Simulation summary

B3LYP gives Zr2TiSiO8 (space group I-4m2) (+2% equibiaxial strain in (001), other strain components zero) a computed E_g of 5.35 eV.
RPBE gives Al5InSb6 (aluminum indium antimonide) (space group P31m) a computed E_g of 0.81 eV.
In experiments on unstrained HgS (P3121), the band gap is 2.0 eV (red form). PBE+D3 gives alpha-mercury sulfide (biaxially strained by -2.25% in the (10-10) plane) a computed E_g of 1.08 eV.
Experiment gives SnO2 (phase not stated) a band gap of 3.5 eV (before swift heavy ion irradiation). PBE0 gives tin dioxide (space group P3121) (remark: doubtful: the k-points may have missed a band edge, or a crossing of bands) a computed E_g of 4.18 eV.
WC gives TaNbSe5 (space group I4mm) (at 8 GPa) a computed E_g of 0.00 eV.
Experimentally, Si (Fd-3m) has a band gap of 1.12 eV (diamond structure). GW (G₀W₀@PBE) gives diamond cubic silicon a computed E_g of 1.10 eV.
PBEsol gives ordered ZnS0.75Te0.25 (space group Cm) (biaxially strained by -1% in the (001) plane) a computed E_g of 0.79 eV.
PBE predicts that NaLaZr2O6 (space group P4/mmm) has a computed E_g of 3.16 eV.